DFT results

Compound  Symmetry  System  Method  Result
LiHgBr3  C2/m  +1% biaxial strain in the (001) plane  rVV10  strain energy 0.463 meV atom⁻¹; average in-plane stress (tensile positive) 0.250 GPa
Sb2SSeTe  P21/m  +3% biaxial strain in the (010) plane, other dimensions held  MACE-MPA-0+D3(BJ) (machine-learned potential)  strain energy 9.271 meV atom⁻¹; average in-plane stress (tensile positive) 1.534 GPa
Rb2Li2TeSe  Imma  -1% uniaxial strain along [001]  DFT (PBEsol)  strain energy 0.215 meV atom⁻¹; uniaxial stress (+ tensile, − compressive) -0.243 GPa
orthorhombic Au₂S₄SiZn  Pmn2₁, #31  -3.6% biaxial strain in the (001) plane, other dimensions held  PET-OMAD-S+D3(BJ) (machine-learned potential)  strain energy 26.24 meV atom⁻¹; average in-plane stress (tensile positive) -6.743 GPa
orthorhombic CaCdMg₂O₄  Cmmm, #65  +3% biaxial strain in the (001) plane, other dimensions held  vdW-DF2  strain energy 19.47 meV atom⁻¹; average in-plane stress (tensile positive) 7.670 GPa
tetragonal CoGe₂IrLu  I4̄m2, #119  -0.75% biaxial strain in the (001) plane  PET-OMat-S (machine-learned potential)  strain energy 1.394 meV atom⁻¹; average in-plane stress (tensile positive) -1.837 GPa
cubic IrSiTa  F4̄3m, #216  -2.25% biaxial strain in the (001) plane  BLYP  strain energy 14.72 meV atom⁻¹; average in-plane stress (tensile positive) -5.822 GPa
orthorhombic silicon carbide  Imm2, #44  -0.8% biaxial strain in the (100) plane  DFT (PBEsol)  strain energy 2.422 meV atom⁻¹; average in-plane stress (tensile positive) -4.453 GPa